With mBJ, we obtain for In3AlN4 (Pm) (+2% uniaxial strain along [100], other dimensions held) a mean electron effective mass of 0.16 m_e.
With DFT (LDA), we obtain for InGa3S4 (P3m1) (on the lattice of InGa3Se4) a mean electron effective mass of 0.16 m_e.